First-principles data

Formula & System & Method & Remark & Bond length O-Hf [Å] & Bond length O-C (to the adsorbate) [Å] \\
\hline
clean (-111) face of HfO2 in the monoclinic phase & surface O atom (bonded to Hf, and to C of the adsorbate; 0.5 Å above the adsorbate-free surface's top heavy atom) beside reacted CF2 (split into CF (on Hf and O) and F (on Hf)), coverage 0.76 per nm² & r2SCAN+rVV10 & other products may be lower & 2.25 & 1.23 \\